- B6 Cr1 Re13 in P3m1, No. 156: PBE E_f -0.23 eV per atom
- Sr₂MgGe₂O₇ melilite, uniaxially strained by -0.5% along [001]: r²SCAN atomic volume 14.8 Å³ per atom
- WMoS4 in P-6m2: optB88-vdW VRH shear modulus G 37.90 GPa, modulus of elasticity (Hill average) 93.48 GPa, c11 225.9 GPa, c12 56.96 GPa, c13 11.69 GPa
- cubic SrRuO3 in Pm-3m: LDA (remark: not the ground state) N(E) within ~0.2 eV of E_F 0.799 states/eV per atom, spin polarization near E_F 12.72 %, largest atomic spin magnetic moment 0.748 μ_B [experiment: SrRuO3 (perovskite, Pnma): ordered moment 1.4 μB (for Ru, neutron diffraction)]